Computed values

Calculations on orthorhombic Ag$_3$Cu$_2$NiSn$_2$ (Amm2, No. 38) (-2.25% biaxial strain in the (010) plane, other dimensions held) with GGA-PBEsol yield an average nearest-neighbor distance ⟨d$_{NN}$⟩ of 2.665 Å, a min. Cu–1NN distance of 2.612 Å and a largest Cu–ligand distance in the first coordination shell of 3.042 Å. Calculations on Ga3P2Sb (P3m1) (on the lattice of In3P2Sb) with DFT-LDA yield an average nearest-neighbor distance ⟨d$_{NN}$⟩ of 2.535 Å and an average Ga-site bond length (4 nearest neighbors) of 2.620 Å. Calculations on tetragonal CaCu$_2$GeSe$_4$ (I$\bar{4}$, No. 82) (on the lattice of CaCu2SnSe4) with GGA-PBEsol yield an average nearest-neighbor distance ⟨d$_{NN}$⟩ of 2.503 Å and an average Ge-site bond length (4 nearest neighbors) of 2.458 Å. With GGA-PBEsol, we obtain for cubic ordered Ba$_{0.5}$Sr$_{0.5}$Hf$_{0.5}$Ti$_{0.5}$O$_3$ (F$\bar{4}$3m, No. 216) (-2.4% biaxial strain in the (001) plane, other dimensions held) an average nearest-neighbor distance ⟨d$_{NN}$⟩ of 2.112 Å, a min. Sr–1NN distance of 2.788 Å and a largest Sr–ligand distance in the first coordination shell of 2.823 Å. With r2SCAN meta-GGA, we obtain for GaAl3As4 (Cm) (+1.5% shear strain between [001] and [010]) an average nearest-neighbor distance ⟨d$_{NN}$⟩ of 2.450 Å, a min. As–1NN distance of 2.448 Å and a largest As–ligand distance in the first coordination shell of 2.467 Å. Calculations on a 2D sheet of ReSTe with GGA-PBEsol yield an average nearest-neighbor distance ⟨d$_{NN}$⟩ of 2.495 Å, a height difference Δz between the highest and lowest atoms of 3.547 Å, a lattice constant a of 3.196 Å and an average Re-site bond length (6 nearest neighbors) of 2.570 Å. With r2SCAN+D3(BJ), we obtain for trigonal ordered SnS$_{0.5}$Se$_{1.5}$ (P$\bar{3}$m1, No. 164) (+1% biaxial strain in the (0001) plane, other dimensions held) an average nearest-neighbor distance ⟨d$_{NN}$⟩ of 2.681 Å, a min. S–1NN distance of 2.621 Å and a largest S–ligand distance in the first coordination shell of 2.621 Å. Calculations on orthorhombic ordered AlP$_{0.875}$As$_{0.125}$ (Pmm2, No. 25) (+2% uniaxial strain along [010], other dimensions held) with GGA-PBE yield an average nearest-neighbor distance ⟨d$_{NN}$⟩ of 2.402 Å, a min. P–1NN distance of 2.392 Å and a largest P–ligand distance in the first coordination shell of 2.420 Å. With GGA-PBEsol, we obtain for YSc2AlN4 (I-4m2) (+1.5% biaxial strain in the (001) plane, other dimensions held) an average nearest-neighbor distance ⟨d$_{NN}$⟩ of 2.182 Å, a min. Sc–1NN distance of 2.154 Å and a largest Sc–ligand distance in the first coordination shell of 2.322 Å. With GGA-PBE, we obtain for monoclinic Na$_2$In$_2$GeS$_6$ (Cc, No. 9) (+2.25% uniaxial strain along [100], other dimensions held) an average nearest-neighbor distance ⟨d$_{NN}$⟩ of 2.438 Å, a min. Na–1NN distance of 2.813 Å and a largest Na–ligand distance in the first coordination shell of 3.184 Å. Calculations on orthorhombic ZrW$_3$Si$_4$ (Pmm2, No. 25) with GGA-PBEsol (remark: doubtful) yield an average nearest-neighbor distance ⟨d$_{NN}$⟩ of 2.547 Å, a b-axis length of 7.655 Å and a lattice parameter c of 5.184 Å. With GGA-PBE, we obtain for monoclinic TiPt$_2$NiSi$_4$ (Pm, No. 6) (+2.4% biaxial strain in the (010) plane, other dimensions held) an average nearest-neighbor distance ⟨d$_{NN}$⟩ of 2.450 Å, a min. Ni–1NN distance of 2.394 Å and a largest Ni–ligand distance in the first coordination shell of 2.975 Å. Calculations on Hf2CSi (R-3m) (on the lattice of Nb2CSi) with GGA-PBE yield an average nearest-neighbor distance ⟨d$_{NN}$⟩ of 2.349 Å and an average Hf-site bond length (3 nearest neighbors) of 2.229 Å. With GGA-PBE, we obtain for Ba2SiN2Cl2 (C2/m) (on the lattice of Sr2SiN2Cl2) an average nearest-neighbor distance ⟨d$_{NN}$⟩ of 2.300 Å and an average Ba-site bond length (3 nearest neighbors) of 2.634 Å. With PBE+D3(BJ), we obtain for trigonal ordered GaTe$_{0.5}$Se$_{0.25}$S$_{0.25}$ (P3m1, No. 156) an average nearest-neighbor distance ⟨d$_{NN}$⟩ of 2.497 Å, a lattice constant a of 3.894 Å, a lattice parameter c of 16.11 Å and an average Ga-site bond length (4 nearest neighbors) of 2.525 Å. Calculations on Mg7SeTe6 (R-3m) (+2.4% biaxial strain in the (0001) plane, other dimensions held) with GGA-PBE yield an average nearest-neighbor distance ⟨d$_{NN}$⟩ of 2.994 Å, a min. Se–1NN distance of 2.905 Å and a largest Se–ligand distance in the first coordination shell of 2.905 Å.